First-principles data

* LaSiTe3 in P-31m, trigonal: MACE-MPA-0+D3(BJ) (machine-learned potential) minimum optical phonon frequency ω_min at the Γ point (imaginary modes negative) -29.15 cm⁻¹
* Zr3Pd4Si4 in Immm, orthorhombic: MACE-MPA-0 (machine-learned potential) minimum optical phonon frequency ω_min at the Γ point (imaginary modes negative) 82.21 cm⁻¹
* Zn4S2SeTe in P3m1, trigonal: MACE-MPA-0 (machine-learned potential) minimum optical phonon frequency ω_min at the Γ point (imaginary modes negative) 37.02 cm⁻¹
* PtCuZn4 in C2/m: DFT-PBEsol minimum optical phonon frequency ω_min at the Γ point (imaginary modes negative) 88.53 cm⁻¹
* C10H6N4O4 in Fmmm, at 1.5 GPa: r2SCAN+D3(BJ) (remark: doubtful) minimum optical phonon frequency ω_min at the Γ point (imaginary modes negative) 90.48 cm⁻¹
* Ti6IrBi in Pm-3: HISS minimum optical phonon frequency ω_min at the Γ point (imaginary modes negative) 99.99 cm⁻¹
* C17H10N5O8Se4 in P-1, triclinic: HSE06+D3(BJ) (remark: doubtful: the cell isn't fully relaxed) minimum optical phonon frequency ω_min at the Γ point (imaginary modes negative) 24.90 cm⁻¹
* Gd2NBi in P4/nmm, tetragonal: DFT-PBEsol minimum optical phonon frequency ω_min at the Γ point (imaginary modes negative) 43.93 cm⁻¹
* K2Te5 in C2/m, monoclinic: PET-MAD-S 1.6 (machine-learned potential) minimum optical phonon frequency ω_min at the Γ point (imaginary modes negative) 47.86 cm⁻¹
* Cs2CeBr6 in P-3m1, trigonal: SG4 minimum optical phonon frequency ω_min at the Γ point (imaginary modes negative) 16.87 cm⁻¹, average high-frequency dielectric constant 3.639, long-wavelength index of refraction (isotropic average) 1.908
* Co4PtCu in Pmm2: SevenNet-0 (machine-learned potential) minimum optical phonon frequency ω_min at the Γ point (imaginary modes negative) 53.96 cm⁻¹
* tungsten disulphide, isolated sheet, +1% biaxial strain in its plane: DFT-PBEsol minimum optical phonon frequency ω_min at the Γ point (imaginary modes negative) 292.5 cm⁻¹
* Fe7Pb in I4/mmm, tetragonal: PET-OMat-S (machine-learned potential) minimum optical phonon frequency ω_min at the Γ point (imaginary modes negative) 102.7 cm⁻¹
* Sc2CoSn in P4/mmm: MACE-MPA-0 (machine-learned potential) minimum optical phonon frequency ω_min at the Γ point (imaginary modes negative) 86.33 cm⁻¹
* InAl2P2As in P3m1, trigonal: GFN1-xTB (tight binding) minimum optical phonon frequency ω_min at the Γ point (imaginary modes negative) 20.94 cm⁻¹
* NbRh2Fe in P4/mmm: DFT-PBEsol minimum optical phonon frequency ω_min at the Γ point (imaginary modes negative) 133.6 cm⁻¹
* PtPdAuGa in P4mm, tetragonal: PET-OMAD-S (machine-learned potential) minimum optical phonon frequency ω_min at the Γ point (imaginary modes negative) 73.07 cm⁻¹
* CoPt2Ni6 in C2/m, monoclinic: EAM (force field) minimum optical phonon frequency ω_min at the Γ point (imaginary modes negative) 98.23 cm⁻¹
* Pu2O2S in P-3m1, +2.4% uniaxial strain along [0001]: DFT-PBEsol minimum optical phonon frequency ω_min at the Γ point (imaginary modes negative) 78.13 cm⁻¹
* Pb2MgZnTe4 in Pmmm, orthorhombic: SevenNet-0 (machine-learned potential) minimum optical phonon frequency ω_min at the Γ point (imaginary modes negative) -87.63 cm⁻¹
* Ni2CuIn4 in R-3m, rhombohedral: MACE-MPA-0 (machine-learned potential) minimum optical phonon frequency ω_min at the Γ point (imaginary modes negative) 66.03 cm⁻¹
* HgCd4Te5 in R3m: Stillinger-Weber (force field) minimum optical phonon frequency ω_min at the Γ point (imaginary modes negative) 26.90 cm⁻¹
* lithium metaplumbate in Cmc21, orthorhombic, on the lattice of Li2GeO3: DFT-PBEsol minimum optical phonon frequency ω_min at the Γ point (imaginary modes negative) 45.79 cm⁻¹
* BeMg4Se3Te2 in Imm2: SevenNet-l3i5 (machine-learned potential) minimum optical phonon frequency ω_min at the Γ point (imaginary modes negative) 42.40 cm⁻¹